r2SCAN+SOC predicts that a Na substitutional on Zr in zirconium palladium germanide (ZrPd3Ge2) (space group Pmc21) (site fraction 1/4) (remark: doubtful: it includes the strain energy of another functional's geometry) has a substitution energy of 1.52 eV.

r2SCAN meta-GGA gives the (101) facet of intermetallic Sc5RhPd4 (space group P4/mmm) (12.8 Å thin film) a work function of 3.55 eV.

DFT (PBEsol) predicts that the (11-20) facet of MgPbSSe (space group P-6m2) (10.0 Å thin film) has a surface energy of 0.49 J/m².

r2SCAN meta-GGA gives Ga substituting for Mn in KMnF3 (space group I4/mcm) (1 in 8) a lattice constant a of 5.883 Å, a lattice constant c of 8.406 Å, a mean distance from the doped site to its 6 nearest neighbours of 2.124 Å and a change in volume per atom of 0.472 %.

r2SCAN meta-GGA gives a Sc substitutional on Nb in intermetallic Y2NbIr3 (space group P63/mmc) (site fraction 1/6) a density of states within about 0.4 eV of the Fermi level of 0.603 states/eV per atom.

PET-OMat-S (machine-learned potential) predicts that the (100) facet of intermetallic Au6Ag2Zn3 (space group C2/m) (13.9 Å thin film) has a surface energy of 0.86 J/m².

DFT (PBEsol) predicts that Ba2PbBr3I3 (space group P-62m) has an elastic constant C33 of 42.41 GPa, an elastic constant C44 of 19.49 GPa, a highest zone-centre vibration of the computed cell of 127.5 cm⁻¹, a Poisson's ratio (Hill average) of 0.296, a longitudinal speed of sound in a polycrystal of 2.971 km/s and a transverse speed of sound in a polycrystal of 1.599 km/s.

DFT (PBEsol) gives a neutral Si vacancy (next to 4 Co, 2 Ge and 2 Ni) in Co2Ni2GeSi3 (space group Pm) (32-atom cell, from the pure elements) a formation energy of 3.29 eV.

DFT (PBEsol) gives a Gd substitutional on Sr in tetragonal strontium titanium oxide (site fraction 1/8) a lattice constant a of 5.473 Å, a lattice constant c of 7.832 Å, a mean distance from the doped site to its 12 nearest neighbours of 2.682 Å and a change in volume per atom of -0.635 %.

EAM (force field) predicts that intermetallic Ag4Au4Al (space group Cm) has a transverse speed of sound in a polycrystal of 1.530 km/s and an elastic Debye temperature of 201.0 K.

MACE-MPA-0 (machine-learned potential) predicts that Sc4BBr3Cl2 (space group C2/m) has a volume of 23.0 Å³ per atom.

TASK gives a (010)-oriented slab of potassium sodium gallium arsenide (K2NaGaAs2) (thickness ~7 Å, Cs replacing the outermost K atoms) an ionization energy of 0.89 eV.

optB86b-vdW gives a W substitutional on As (6-fold site) in alpha-arsenic(III) telluride (site fraction 1/12) (remark: doubtful: the moment doesn't fit the electron count, so bands are partly filled on this k-mesh) a net spin moment of the cell of 2.749 μB and a largest spin moment on one atom of 1.546 μB.

PET-OMat-S (machine-learned potential) predicts that intermetallic Ni3PdAl4Pb4 (space group P-43m) has a transverse speed of sound in a polycrystal of 1.754 km/s and an elastic Debye temperature of 218.1 K.

DFT (PBEsol) predicts that a Hg substitutional on Al (next to 2 P and 2 Sb) in Al3P2Sb (space group I-4m2) (site fraction 1/15) has a substitution energy of 1.16 eV.

PET-OMat-S (machine-learned potential) predicts that TiTaMo4 (space group Cmmm) has a bulk modulus of 215 GPa.